## MoSi2-type Ti2Pd in I4/mmm, Pb substituting for Pd, 1 in 9
LAK results
DOS within ~0.4 eV of EF: 0.708 states/eV per atom

## Co3 Ni1 Pt3 in No. 160
EAM (force field) results
remark: without LO-TO splitting
highest Γ-point phonon frequency: 293 1/cm

## mercury tungstate (HgWO₄) in No. 15, F_O defect (4-fold site), 1 in every 16 substituted
HSE06 results
computed widest band gap in the vicinity of the Fermi level: 3.061 eV
computed E_LUMO − E_HOMO: 0.000 eV

## triclinic copper tungstate, (100) slab, slab thickness = 4.6 Å
PBEsol results
remark: not the ground state
surface energy σ: 2.59 J/m^2

## B2 Ga1 P3 in No. 8, V_P[0] defect (site 1 of 6), 24-site supercell
PBEsol+SOC results
total spin moment per cell: 0.957 Bohr magnetons
maximum spin magnetic moment on a single atom: 0.252 Bohr magnetons
highest atom-resolved orbital moment mL in absolute value: 0.000 Bohr magnetons

## Cu1 O6 W1 Zn2 in No. 1, V_O[0] defect (site 5 of 6), 30-atom supercell, elemental reference states
r2SCAN results
formation energy: 3.46 eV

## Cu6 Pd1 Rh1 in No. 123, V_Cu[0] defect (next to 8 Cu and 4 Pd), 32-atom supercell, elemental reference states
PBEsol results
formation energy: 1.32 eV

## N3 Sc1 Y2 in No. 71
r2SCAN results
volume: 13.6 Å³ per atom